Simulation summary

## SnHfS2Te2 in P3m1
rVV10 results
formation enthalpy: -0.57 eV/atom

## ZrSc2In in P4/mmm
SOGGA results
formation enthalpy: -0.28 eV/atom

## Al4CuPtIr2 in C222
rVV10 results
formation enthalpy: -0.76 eV/atom

## Zn4AgAu3 in R-3m
r²SCAN results
formation enthalpy: -0.19 eV/atom

## ordered Sn0.75Ge0.25 in Fm-3m
vdW-DF-cx results
formation enthalpy: 0.06 eV/atom

## PtMnTiHf in P4mm
RPA@r2SCAN results
formation enthalpy: -0.63 eV/atom

## CuPtMg4Ge2 in P-6m2
PET-OMat-S (machine-learned potential) results
formation enthalpy: -0.30 eV/atom

## Sr2Ru4Ge2AsP in Amm2
DFT-LDA results
formation enthalpy: -0.68 eV/atom

## InPbCsCl6 in P312
MS1 results
formation enthalpy: -1.41 eV/atom

## ordered Ba0.25Ca0.75O in Cmmm
r2SCAN+rVV10 results
formation enthalpy: -3.06 eV/atom

## PbSn2Fe3 in P-6m2
GGA-PBEsol results
formation enthalpy: 0.10 eV/atom

## In2Pt2Ba in I4/mmm
GGA-PBEsol results
formation enthalpy: -0.66 eV/atom